one H₂O added to a-Ga-Zn-O (Ga:Zn = 1:1), either as a molecule or as 2 OH, at a site beside a void where it rests at charge 0 as two hydroxyls, with O bonded to Zn at 2.01 Å, Zn at 2.04 Å, Zn at 2.07 Å, and O bonded to Zn at 1.95 Å, Zn at 1.97 Å, Zn at 2.15 Å, Fermi level at the conduction band minimum, against water vapour by HSE06 (relaxed in HSE06) (remark: a learned potential made the glass; not checked against measurements, and a related check on crystals missed; without dispersion; one site in one model; includes a lasting rearrangement of the glass) -> formation energy of the defect in the 0 charge state -1.39 eV
CHCHCHCHCCH2C_ads on iridium (100) by RPBE//rev-vdW-DF2 (remark: the same calculation in rev-vdW-DF2 missed its lab check) -> formation energy ΔE_f with respect to gaseous CH4 and H2 7.82 eV
CH2OH on O/Ru(0001) at an O precoverage of 11.8 atoms/nm², 1.02 nm² surface supercell by RPBE//rev-vdW-DF2 (remark: the same calculation in rev-vdW-DF2 missed its lab check on clean surfaces) -> E_form (ref. CH4(g), H2O(g), H2(g)) 2.06 eV, ΔE_ads relative to the clean surface (positive = weaker adsorption) 0.36 eV
interstitial O near the interface of amorphous HfO2 on amorphous InGaZnO4, 6.9 Å into the amorphous InGaZnO4 from interface 2, bonded to 1 In + 1 O + 1 Zn at charge 0, bonded to 1 Ga + 3 Zn at charge -2, Fermi level at the VBM of amorphous InGaZnO4, against O2 molecules by HISS (remark: one site in one model; includes a wider rearrangement of the stack; the defect moves or rebonds away from this site; not converged with the cell's size; its depth differs with its charge; not checked against measurements) -> formation energy, charge state -2 5.15 eV